{"formula": "germanium", "case": "H interstitial defect, at the measured lattice, charge 0, spin 1/2, about D3d symmetry, nucleus: Ge with 4 Ge at 2.45 Å, 9.24 Å from the atom with the most spin, mean of 6 alike", "xc": "DFT-HSE06", "remark": "this charge is never the stable one; probably depends on the cell's size; the isotropic part lacks core polarization", "⁷³Ge principal hyperfine coupling constant of smallest magnitude [MHz]": -3.16, "intermediate-magnitude principal value of the ⁷³Ge hyperfine tensor [MHz]": -3.19, "principal component of A(⁷³Ge) with the largest absolute value [MHz]": -3.24}
{"formula": "rutile GeO2", "sg": "P42/mnm", "case": "Rh on Ge's site, charge +1, spin 1, about D2h symmetry, nucleus: Ge with 6 O at 1.87 to 1.95 Å, 3.47 Å from the atom with the most spin, mean of 4 alike", "xc": "DFT-HSE06", "remark": "the isotropic part lacks core polarization", "⁷³Ge principal hyperfine coupling constant of smallest magnitude [MHz]": 0.92, "intermediate-magnitude principal value of the ⁷³Ge hyperfine tensor [MHz]": 0.99, "principal component of A(⁷³Ge) with the largest absolute value [MHz]": 1.01}
{"formula": "α-quartz silica", "sg": "P3₂21, No. 154", "case": "Ge-K pair (Ge(Si)–Kᵢ), charge 0, spin 1/2, about C1 symmetry, nucleus: Ge with 4 O at 1.83 to 1.90 Å, part of the defect and with the most spin", "xc": "DFT-HSE06", "remark": "this charge is never the stable one; the isotropic part lacks core polarization", "⁷³Ge principal hyperfine coupling constant of smallest magnitude [MHz]": -799, "intermediate-magnitude principal value of the ⁷³Ge hyperfine tensor [MHz]": -802, "principal component of A(⁷³Ge) with the largest absolute value [MHz]": -841}